Calculated properties

- Rb₄SnO₃ in Cc: r2SCAN+rVV10 atomic volume 25 Å³ per atom